First-principles data

Q: What does r2SCAN+rVV10 give for LiZn₁₀GaGe₈Se₁₆S₁₂ [C2, monoclinic]?
A: The E_f is -0.61 eV atom⁻¹.

Task: estimate the r2SCAN meta-GGA result for Bi₂O₃ (bismuth(III) oxide) [Pbcn, orthorhombic].
Answer: E_f -1.28 eV atom⁻¹
In experiments on Bi2O3 (P21/c), the formation enthalpy is -577 kJ/mol, or -1.196 eV/atom (298 K).

Q: What does r2SCAN meta-GGA give for BaZr₄N₆ [Cmcm, orthorhombic]?
A: The E_f is -1.70 eV atom⁻¹.

Task: estimate the r2SCAN meta-GGA result for WC-type ZrSe (spin polarization neglected).
Answer: E_f -1.55 eV atom⁻¹

Task: estimate the r2SCAN meta-GGA result for Be20PoS19 [I-4].
Answer: E_f -1.14 eV atom⁻¹

Task: estimate the r2SCAN+rVV10 result for ordered Mg₀.₅Hg₀.₅SnAs₂ [I4̄, tetragonal].
Answer: E_f -0.22 eV atom⁻¹

Q: What does r2SCAN meta-GGA give for LuNi₅ [P6/mmm, hexagonal]?
A: The E_f is -0.30 eV atom⁻¹.

Q: What does HSEsol give for Mg₃MoO₆ [R3̄, rhombohedral]?
A: The E_f is -2.51 eV atom⁻¹.

Q: What does r2SCAN meta-GGA give for CsPt₃Ga₄ [P4/mmm, tetragonal]?
A: The E_f is -0.50 eV atom⁻¹.

Q: What does r2SCAN meta-GGA give for Ho₃ScS₆ [Ia3̄, cubic]?
A: The E_f is -2.35 eV atom⁻¹.

Task: estimate the r2SCAN meta-GGA result for Ra₂InPaO₆ [Fm3̄m, cubic].
Answer: E_f -3.09 eV atom⁻¹

Task: estimate the HSE06 hybrid DFT result for Ca6La14BeSn7O42 [R3].
Answer: E_f -2.87 eV atom⁻¹

Q: What does r2SCAN meta-GGA give for RbLiO2 [P21/m]?
A: The E_f is -1.33 eV atom⁻¹.

Q: What does r2SCAN meta-GGA give for KZr10O2N9 [P-3m1] (no spin)?
A: The E_f is -2.00 eV atom⁻¹.

Task: estimate the r2SCAN meta-GGA result for Pb₃BiIr₄O₁₄ [C2/m, monoclinic].
Answer: E_f -1.07 eV atom⁻¹

Q: What does r2SCAN meta-GGA give for BaTaReO₃(PO₄)₂ [R3, rhombohedral]?
A: The E_f is -2.59 eV atom⁻¹.

Task: estimate the r2SCAN meta-GGA result for Ti₃Os₂Cd₂ [I4/mmm, tetragonal].
Answer: E_f -0.43 eV atom⁻¹

Q: What does r2SCAN+rVV10 give for Cd₃TeSe₂ [P3m1, trigonal]?
A: The E_f is -0.64 eV atom⁻¹.

Q: What does r2SCAN+rVV10 give for Rh₅CuIn₄Ga₂ [Pmmn, orthorhombic]?
A: The E_f is -0.45 eV atom⁻¹.

Task: estimate the r2SCAN+rVV10 result for CsNb₃O₆ [R3̄, rhombohedral].
Answer: E_f -2.63 eV atom⁻¹

Task: estimate the r2SCAN meta-GGA result for Ba₈AuTa₁₅O₂₄(PO₄)₁₆ [R3, rhombohedral].
Answer: E_f -2.86 eV atom⁻¹

Task: estimate the r2SCAN meta-GGA result for Ag₃Zn₄F₁₂ [Im3̄, cubic].
Answer: E_f -2.08 eV atom⁻¹

Task: estimate the HSE06+D3 result for Sc2GaAlO6 [P21/c].
Answer: E_f -3.20 eV atom⁻¹

Task: estimate the r2SCAN+rVV10 result for CaMgTe₂ [I4̄2d, tetragonal].
Answer: E_f -1.30 eV atom⁻¹

Task: estimate the r2SCAN meta-GGA result for ZnSc₄Hf(AsO₄)₆ [C2/m, monoclinic].
Answer: E_f -2.25 eV atom⁻¹

Task: estimate the r2SCAN meta-GGA result for Co5Ga2C [Cmmm].
Answer: E_f 0.06 eV atom⁻¹

Task: estimate the r2SCAN+U result for Mn2TiO6 [P42/mnm].
Answer: E_f -2.31 eV atom⁻¹

Task: estimate the r2SCAN meta-GGA result for Sc₂Zr₂RhIn [P4/mmm, tetragonal].
Answer: E_f -0.54 eV atom⁻¹

Q: What does r2SCAN meta-GGA give for NaLiBe₃O₄ [I4/m, tetragonal]?
A: The E_f is -2.58 eV atom⁻¹.

Q: What does r2SCAN+U give for Cu₂Ti₃O₈ [C2/m, monoclinic]?
A: The E_f is -2.45 eV atom⁻¹.

Task: estimate the r2SCAN+rVV10 result for LiIn₂AsTeSe [P4̄m2, tetragonal].
Answer: E_f -0.70 eV atom⁻¹

Task: estimate the r2SCAN meta-GGA result for Zr₃Si₂S [Pmmn, orthorhombic].
Answer: E_f -1.23 eV atom⁻¹